Computed values

When Al on Ga's site next to Ca on Ga's site in β-Ga2O3 [C2/m] (charge 0, spin 1/2, on the Ga site with 6 O at a mean 2.00 Å and the Ga site with 6 O at a mean 2.00 Å, about C1 symmetry, nucleus: O with 2 Ga at 1.87 to 1.88 Å and 1 Al at 1.90 Å, 2.6 Å from the atom with the most spin) is calculated with r2SCAN on HSE06 geometries, the eQV_zz/h at the ¹⁷O nucleus is 5.11 MHz and the net unpaired spin inside the atomic Voronoi polyhedron is 0.101 electrons.